formula	system	method	remark	isotropic HFCC for lanthanum-139 [MHz]	lanthanum-139 axial hyperfine parameter b (with A∥ = a + 2b) [MHz]
hexagonal lanthanum oxide	F–Si complex (F_O–Si_La), charge +1, spin 1/2, on the O site with 6 La at a mean 2.73 Å, about C1 symmetry, nucleus: La with 7 O at 2.34 to 2.79 Å, 3.85 Å from the atom with the most spin	DD-PBE0 on HSE06 geometries	hardly checked against measurements for such a metal; this charge is never the stable one; the cell is far too small for this state; the orbital term is left out, and may be large; the isotropic part lacks core polarization	24.2	-0.37